| Formula | System | Functional | Calculated smallest valence-to-conduction band gap at the same k-point [eV] |
|---|---|---|---|
| high-temperature tetragonal NbO<sub>5</sub>P | +6.75% shear strain between [001] and [100] | PBE | 3.518 |